DFT results

[HSE06 on r2SCAN+rVV10 geometries] Sc- and Mo-codoped o-HfO2 (Pca2₁), Sc at 6.25% and Mo at 3.12% of the cation sublattice, stress-free, one quasi-random Hf29Sc2MoO64 cell, uniform polarization reversal with the polar and spacer layers swapping roles (remark: another path to the same state is lower): theoretical E_g (at the transition state) = 3.58 eV
[HSE06 on r2SCAN+rVV10 geometries] polar orthorhombic (Pca21) HfO2 with Ti on 12.5% of the cation sites, clamped to the polar phase's (111) plane at +2% biaxial strain, in its own lowest orientation, one quasi-random Hf28Ti4O64 cell (remark: not checked against measurements): theoretical E_g (counting any defect levels) = 4.63 eV
[DFT-HSE06] Sc/P co-substituted Hf0.5Zr0.5O2 (monoclinic, P21/c) with cation fractions of 6.25% and 6.25%, respectively, stress-free, one quasi-random Hf14Zr14Sc2P2O64 cell (remark: not checked against measurements): theoretical E_g (counting any defect levels) = 5.46 eV
[HSE06 on r2SCAN+rVV10 geometries] polar orthorhombic (Pca21) HfO2 with Gd on 6.25% of the cation sites and compensating vacancies on 1.56% of the O sites, (001) film at +1% biaxial strain, one quasi-random Hf30Gd2O63 cell, uniform polarization reversal with the polar and spacer layers swapping roles (remark: 4f levels left out): theoretical E_g (at the transition state) = 4.94 eV
[r2SCAN+rVV10] antipolar Pbca phase of ZrO2 with uncompensated oxygen vacancies at 1.56% of the oxygen sites, clamped to the polar phase's (001) plane at 0% biaxial strain, in its own lowest orientation, Zr32O63 cell (remark: not checked against measurements): theoretical E_g (counting any defect levels) = 1.68 eV
[HSE06 on r2SCAN+rVV10 geometries] a bilayer of SnSSe (Se-Sn-S from the bottom) on ZrSe2 in AbC AcB stacking, sites lettered from the bottom, anions in capitals, strained to a common lattice (remark: not checked against measurements): theoretical E_g = 1.09 eV
[HSE06 on r2SCAN+rVV10 geometries] w-Al0.75Sc0.25N with 6.25% Hf and 2.08% compensating vacancies on the cation sublattice, (0001) film at 0% biaxial strain, one quasi-random Al32Sc12Hf3N48 cell, uniform polarization reversal through the layered hexagonal structure: theoretical E_g (at the transition state) = 2.74 eV
[HSE06 on r2SCAN+rVV10 geometries] wurtzite Al0.75Sc0.25N with 8.33% Si on the cation sublattice and 8.33% C on the anion sublattice, stress-free, one quasi-random Al32Sc12Si4C4N44 cell, uniform polarization reversal through the layered hexagonal structure: theoretical E_g (at the transition state) = 2.63 eV
[DFT-PBEsol] Al- and W-codoped o-HfO2 (Pca2₁), Al at 12.5% and W at 6.25% of the cation sublattice, stress-free, one quasi-random Hf26Al4W2O64 cell (remark: not checked against measurements): theoretical E_g (counting any defect levels) = 2.36 eV
[r2SCAN+rVV10] Ba/Nb co-substituted Hf0.5Zr0.5O2 (monoclinic, P21/c) with cation fractions of 6.25% and 12.5%, respectively, stress-free, one quasi-random Hf13Zr13Nb4Ba2O64 cell (remark: not checked against measurements; the monoclinic phase is strongly distorted): theoretical E_g (counting any defect levels) = 3.22 eV
[DFT-PBEsol] Ca- and Nb-codoped o-ZrO2 (Pca2₁), Ca at 6.25% and Nb at 12.5% of the cation sublattice, stress-free, one quasi-random Zr26Nb4Ca2O64 cell (remark: not checked against measurements): theoretical E_g (counting any defect levels) = 3.09 eV
[HSE06 on r2SCAN+rVV10 geometries] Si- and Ti-codoped o-HfO2 (Pca2₁), Si at 6.25% and Ti at 6.25% of the cation sublattice, stress-free, one quasi-random Hf28Si2Ti2O64 cell (remark: not checked against measurements; the polar phase is strongly distorted): theoretical E_g (counting any defect levels) = 4.74 eV
[HSE06 on r2SCAN+rVV10 geometries] polar orthorhombic (Pca21) ZrO2 with Ga on 12.5% of the cation sites and compensating vacancies on 3.12% of the O sites, clamped to the polar phase's (111) plane at +2% biaxial strain, in its own lowest orientation, one quasi-random Zr28Ga4O62 cell (remark: not checked against measurements; the best-oriented polar phase is strongly distorted): theoretical E_g (counting any defect levels) = 5.19 eV
[DFT (LDA)] layered hexagonal (held flat) Zn0.67Mg0.33O with Li on 8.33% of the cation sites and compensating vacancies on 4.17% of the O sites, stress-free, one quasi-random Zn28Mg16Li4O46 cell (remark: the same calculation in HSE06 missed its lab check): theoretical E_g (counting any defect levels) = 1.15 eV
[DD-PBE0 on r2SCAN+rVV10 geometries] rutile-type TiO2 with 1 Gd on the Ti sublattice and 1 F on the O sublattice per 16-formula-unit cell, lowest arrangement found, stress-free, space group Cm (remark: not checked against measurements; the rutile cell can't hold a distortion that may lower it; 4f levels left out): theoretical E_g = 3.22 eV
[HSE06 on r2SCAN+rVV10 geometries] wurtzite AlN with Zn on 16.7% of the cation sites and Si on 16.7% of the cation sites, (0001) film at +1% biaxial strain, one quasi-random Al32Zn8Si8N48 cell, uniform polarization reversal through the layered hexagonal structure: theoretical E_g (at the transition state) = 3.87 eV
[HSE06 on r2SCAN+rVV10 geometries] antipolar orthorhombic (Pbca) ZrO2 with Pr on 18.8% of the cation sites and compensating vacancies on 4.69% of the O sites, stress-free, one quasi-random Zr26Pr6O61 cell (remark: not checked against measurements; 4f levels left out): theoretical E_g (counting any defect levels) = 5.14 eV
[HSE06 on r2SCAN+rVV10 geometries] polar orthorhombic (Pca21) Hf0.5Zr0.5O2 with Zn on 3.12% of the cation sites and compensating vacancies on 1.56% of the O sites, (111) film at -2% biaxial strain, one quasi-random Zr16Hf15ZnO63 cell, uniform polarization reversal through the tetragonal structure (remark: the tetragonal structure is distorted): theoretical E_g (at the transition state) = 5.44 eV
[DFT-HSE06] Sc- and W-codoped o-ZrO2 (Pca2₁), Sc at 6.25% and W at 3.12% of the cation sublattice, stress-free, one quasi-random Zr29Sc2WO64 cell (remark: not checked against measurements): theoretical E_g (counting any defect levels) = 4.18 eV
[HSE06 on r2SCAN+rVV10 geometries] wurtzite ZnO with 4.17% Li and 4.17% Y on the cation sublattice, stress-free, one quasi-random Zn44Li2Y2O48 cell, uniform polarization reversal through the layered hexagonal structure: theoretical E_g (at the transition state) = 2.70 eV
[HSE06 on r2SCAN+rVV10 geometries] cubic zinc-blende AlN with 8.33% of the cations substituted by Be and 8.33% by Si, stress-free, one quasi-random Al40Be4Si4N48 cell (remark: this method missed its lab check): theoretical E_g (counting any defect levels) = 3.97 eV
[HSE06 on r2SCAN+rVV10 geometries] Li/Sc co-substituted ZnO in the layered hexagonal phase, kept flat, with cation-site fractions of 8.33% and 8.33%, respectively, stress-free, one quasi-random Zn40Li4Sc4O48 cell (remark: this method missed its lab check): theoretical E_g (counting any defect levels) = 2.73 eV
[DFT-HSE06] polar orthorhombic (Pca21) HfO2 with Sr on 3.12% of the cation sites, compensating vacancies on 1.56% of the O sites and uncompensated vacancies on 1.56% of the O sites, stress-free, one quasi-random Hf31SrO62 cell (remark: not checked against measurements): theoretical E_g (counting any defect levels) = 2.61 eV
[HSE06 on r2SCAN+rVV10 geometries] an NbOI2-type monolayer of TaOFCl (Cl and F on alternate bridges, with the metals paired across Cl), relaxed from a polar start (remark: not checked against measurements; it has no polar well): theoretical E_g = 1.79 eV